Calculated properties

According to r2SCAN+U, triclinic InMg2MoO6 in P1 has a vibrational free energy (50 K) of 69 meV/atom, a vibrational free energy (100 K) of 68 meV/atom, a vibrational free energy (200 K) of 61 meV/atom, a vibrational free energy (298 K) of 46 meV/atom, a vibrational free energy (600 K) of -33 meV/atom and a vibrational free energy (1000 K) of -194 meV/atom.